Simulation summary

We ran r2SCAN on HSE06 geometries on a native carbon interstitial in 4H-silicon carbide [P6$_{3}$mc] (4H polytype, charge +1, spin 1/2, about C1 symmetry, nucleus: C with 1 C at 1.31 Å and 2 Si at 1.83 to 1.84 Å, part of the defect, 1.31 Å from the atom with the most spin) (remark: in a test radical the isotropic part was over 25% off the all-electron value) and found that its ¹³C Fermi contact term a is 26.7 MHz and its anisotropic ¹³C HFC A$_{aniso}$ (A∥ = A$_{iso}$ + 2A_aniso) is 29.8 MHz. When O on C's site next to a vacancy of C in C [Fd-3m] (charge -1, spin 3/2, about Cs symmetry, nucleus: C with 3 C at 1.48 Å, with the most spin) is calculated with DD-PBE0 on HSE06 geometries (remark: the ground state is unsure), the ¹³C Fermi contact term a is 57.1 MHz, the anisotropic ¹³C HFC A$_{aniso}$ (A∥ = A$_{iso}$ + 2A_aniso) is 25.3 MHz and the net unpaired spin inside the atomic Voronoi polyhedron is 0.640 electrons.